Simulation summary

When HfTiLi (P4/nmm) is calculated with r2SCAN, the calculated band gap is 0.0 eV. When Ni1 Pt2 Sc1 (Cmmm) is calculated with PBEsol, the calculated band gap is 0.0 eV. We ran PBEsol+DMFT on Ba1 Mn2 Sb2 Sn2 Sr1 (Amm2) and found that its calculated band gap is 0.0 eV. We ran HSEsol on Hg1 Mg2 O5 Zn2 (R3m) (pressure: 6 GPa) and found that its calculated band gap is 1.1 eV.